Calculated properties

[SevenNet-l3i5 (machine-learned potential)] Au3Ag2In (P-6m2): G_H = 8.07 GPa, polycrystalline Young's modulus (Hill) = 23.54 GPa, elastic tensor component C11 = 101.7 GPa, elastic tensor component C12 = 92.58 GPa, elastic tensor component C13 = 82.12 GPa, elastic tensor component C33 = 124.4 GPa
[MACE-MPA-0 (machine-learned potential)] Zr3SnSi (Cmmm): G_H = 70.28 GPa, polycrystalline Young's modulus (Hill) = 174.0 GPa, highest Γ-point phonon frequency of the simulation cell = 303.9 cm⁻¹, ν_H = 0.238, polycrystalline longitudinal sound velocity = 5.522 km/s, transverse sound velocity v_t of the polycrystalline aggregate = 3.237 km/s